- cubic Sc₂PtZn (Fm-3m, No. 225): PET-OMAD-S (machine-learned potential) (remark: without LO-TO splitting) ω_max(Γ) 245 cm-1